Computed values

| crystal | symmetry | theory | result |
|---|---|---|---|
| Cu7Ag2 | I4/mmm | r2SCAN meta-GGA | mean atoms-in-molecules (AIM) charge on Cu 0.01 e; mean atoms-in-molecules (AIM) charge on Ag -0.05 e |
| TbPo | Fm-3m | r2SCAN+rVV10 | formation energy per atom -1.17 eV atom⁻¹ |
| Rb2Cu2Mo3O12 | C2/c | r2SCAN+U | volume per atom 17.4 Å3/atom |
| Gd3ScO6 | R-3 | r2SCAN meta-GGA | ΔE to next VB (same spin) 0.00 eV |
| LiUHfS4 | Imma | r2SCAN meta-GGA | volume per atom 23.6 Å3/atom |
| Pb3V4O3F19 | Cc | r2SCAN+U | mean atoms-in-molecules (AIM) charge on Pb 1.70 e; mean atoms-in-molecules (AIM) charge on V 2.45 e; mean atoms-in-molecules (AIM) charge on O -0.60 e; mean atoms-in-molecules (AIM) charge on F -0.69 e |
| AuRhF5 | C2/c | r2SCAN meta-GGA | magnetic moment per atom 0.14 μB per atom |
| Pb2CdPuO6 | C2/m | r2SCAN+U | mean atoms-in-molecules (AIM) charge on Pb 1.38 e; mean atoms-in-molecules (AIM) charge on Cd 1.34 e; mean atoms-in-molecules (AIM) charge on Pu 2.65 e; mean atoms-in-molecules (AIM) charge on O -1.12 e |